Computed values

[PBE+D3(BJ)] wurtzite InN (P63mc): bulk modulus B_0 = 128 GPa; vs measured: bulk modulus 144 GPa (wurtzite, X-ray diffraction)
[r2SCAN] C1 Hf1 Si1 Ti1 (#160), ε_biax = +3% in the (0001) plane: average volume per atom = 14.8 Å3/atom
[PBE+D3(BJ)] As1 O5 P1 (#9) (remark: doubtful: it includes the strain energy of another functional's geometry): ΔH_f = -1.46 eV atom⁻¹
[PBE] C1 Hf1 N3 Ti3 (#160), ε_biax = -1% in the (0001) plane: lattice strain perpendicular to the (0001) planes = 0.644 %
[SevenNet-l3i5 (machine-learned potential)] O8 Si1 Ti3 (#5): average volume per atom = 22.5 Å3/atom
[WC] Ge1 O8 Si3 (#150), P321-type order, 50% pairs of dissimilar atoms (remark: doubtful: it includes the strain energy of another functional's geometry): ΔH_f = -2.35 eV atom⁻¹
[LDA] Cr1 Mn1 Te2 (#58), ε_biax = +1.5% in the (001) plane: average volume per atom = 19.3 Å3/atom
[PET-OMat-S (machine-learned potential)] Ge1 N4 Si2 (#11), uniaxial [010] strain of +1%: average volume per atom = 11.4 Å3/atom
[r2SCAN] Br3 Cd1 Cs1 (#194), uniaxial [0001] strain of +0.5%: effective mass of electrons = 0.33 m_0
[MACE-MPA-0 (machine-learned potential)] gamma-TeO₂ (#19), ε_biax = +0.75% in the (001) plane: energy relative to the unstrained structure = 0.287 meV/atom, mean in-plane stress σ_∥ (positive = tensile) = 0.357 GPa
[PBE] Al3 As1 Sb2 (#156): directionally averaged hole effective mass (harmonic mean) = 0.188 m_0
[r2SCAN] Co3 K2 O6 Pd1 (#12): net spin moment = 0.25 μB per atom